Crystal	Space group	System	Method	Result
calcium chromium arsenide Ca₂CrAs₃	#2	-	MACE-MPA-0 (machine-learned potential)	softest optical mode frequency at q = 0 (negative if unstable) 48.98 cm-1
lead tin titanium oxide Pb₂SnTi₃O₉	#123	P = 2 GPa	MACE-MPA-0 (machine-learned potential)	V/N 12.3 Å³/atom
Cs3ScF6	Fm-3m	on the lattice of Cs3TbF6	PBEsol+U	CBM effective mass 0.48 m_e
cesium zinc bismuth arsenide CsZn₄Bi₂As	#123	-	LDA	V/N 25.3 Å³/atom
indium palladium telluride InPd₆Te	#123	-	PET-OMat-S (machine-learned potential)	bulk modulus 138 GPa
lutetium tin oxide Lu₂SnO	#129	uniaxial ε_[110] = +4.5%, ε⊥ = 0	SevenNet-l3i5 (machine-learned potential)	elastic strain energy 21.57 meV/atom; stress along the uniaxial loading direction (positive for tension) 7.228 GPa
C₂As₂Te₃	#62	-	mTASK	theoretical E_gap 0.62 eV
Pb3Sn2CdTe6	C2/m	-	MACE-MPA-0 (machine-learned potential)	bulk modulus 38 GPa
tantalum vanadium tungsten telluride TaV₂WTe₈	#44	-	PBEsol+DMFT	largest long-lived d-shell local moment in the paramagnetic state 0.887 Bohr magnetons; maximum instantaneous local moment of a d shell 2.070 Bohr magnetons; mass enhancement m*/m 1.659
Mn₄Al₃ intermetallic	#139	-	PET-OMat-S (machine-learned potential)	ΔHf -0.24 eV/atom
LaMn₂Sn₂ intermetallic	#139	-	PBEsol+DMFT	largest long-lived d-shell local moment in the paramagnetic state 3.403 Bohr magnetons; maximum instantaneous local moment of a d shell 3.572 Bohr magnetons
Al3B3P4As2	P3m1	-	r2SCAN	transverse elastic wave velocity in the polycrystal 4.705 km s⁻¹; Debye temperature (elastic) 606.1 K